Simulation summary

ZnO, O-site Br, charge state +1 by hybrid DFT (HSE06) -> shortest Br–Zn distance around Br (×3) 2.43 angstrom, spring constant along the Br–Zn axis for each of the 3 nearest Zn atoms 4.3 eV/Å², interatomic distance r(Br–Zn) to the 4th closest Zn atom 2.50 angstrom, bond-stretching force constant k between Br and its 4th closest Zn atom 3.0 eV/Å²